First-principles data

PBEsol gives the band of the Mo-Cl stretch of Cl bonded to Mo (one mode per cell) at the reacting site after the step MoOCl4 → MoOCl3* + Cl* on pristine Ir(111) slab (A<sub>cell</sub> = 1.0 nm²) (remark: not checked against measurements; the product may have lower forms) an infrared intensity (per cell, field normal to the surface) of 25 km/mol.
LC-ωPBE-D3(BJ)/SMD//B3LYP-D4 gives the Si-O bond cleavage of Si(OH)F<sub>2</sub>-OH by aqueous HF together with H<sub>3</sub>PO<sub>4</sub> (1 M pre-complexed etchant, +3 explicit H2O, associative route) (remark: this method missed its lab check) a Gibbs energy of the reactant complex relative to the separated reactants (25 °C) of 25.6 kJ/mol, a Gibbs energy of the first transition state relative to the separated reactants (Si-F forms, 25 °C) of 36.2 kJ/mol, a Gibbs energy of the first intermediate relative to the separated reactants (adduct, 25 °C) of 4.9 kJ/mol, a Gibbs energy of the second transition state relative to the separated reactants (H transfer, 25 °C) of 14.3 kJ/mol, a Gibbs energy of the second intermediate relative to the separated reactants (adduct, 25 °C) of 14.2 kJ/mol and a Gibbs energy of the product complex relative to the separated reactants (25 °C) of 14.3 kJ/mol.
RPBE//rev-vdW-DF2 predicts that AlH(CH<sub>3</sub>)/D0_23-ZrAl<sub>3</sub>(110) (Al-terminated) (remark: the same calculation in rev-vdW-DF2 missed its lab check) has a formation energy (against Al(s) and CH4(g)) of 0.13 eV.
r²SCAN on HSE06 geometries gives an Al substitutional on Si adjacent to a Ti substitutional on Hf in zircon-type HfO<sub>4</sub>Si (charge +1, spin 1, about C1 symmetry, nucleus: Al with 4 O at 1.69 to 1.80 Å, part of the defect, 1.8 Å from the atom with the most spin) a quadrupole coupling eQVzz/h of ²⁷Al of -13.0 MHz and a net spin on the atom (in its Voronoi cell) of -0.011 electrons.